{"compound": "GaAlNP(11-20) slab", "space_group": "R3m", "system": "3.5 Å thick film", "method": "PET-MAD-S 1.6 (machine-learned potential)", "surface energy per unit area [J/m^2]": 0.59}